Simulation summary

cobalt disilicide (#225), randomly distributed substitutional C on Si sites, c = 2.9/100 per lattice site, or 4% relative to Si sites only by DFT-PBEsol (remark: many defects may have changed form on relaxing) → atomic RMSD from ideal lattice sites 0.21 angstrom, largest principal strain against the perfect crystal at equal volume (in any cell, uncertain by up to 2 points) 1.1 %
amorphous In-Ga-Zn oxide (In:Ga:Zn = 1:1:2), In atom (neighbours O at 2.05, 2.12, 2.19, 2.22, 2.26 and 2.35 Å; nearest metal Zn at 3.02 Å; 4.73 Å from the defect) at an O vacancy (charge +1; the missing O was bonded to 2 In and 2 Zn; nearest metals Zn at 1.9 Å, In at 2.0 Å, In at 2.5 Å, Zn at 3.0 Å and Ga at 3.4 Å) by LAK on r²SCAN geometries (remark: not checked against measurements; a learned potential made the glass; the isotropic part lacks core polarization; this form is never the stable one in HSE06) → isotropic hyperfine interaction with the indium-115 nucleus 78.7 MHz, ¹¹⁵In HFCC (smallest-magnitude principal component) 76.0 MHz, ¹¹⁵In hyperfine interaction along the principal axis of second-strongest coupling 76.6 MHz, strongest principal hyperfine coupling to the indium-115 nucleus 83.4 MHz